crystal & space group & case & method & calculated band gap [eV] \\
\hline
CaGeIn2 & Fm-3m, #225 & in the unit cell of Li2CaGe & OFR2 & 0.00 \\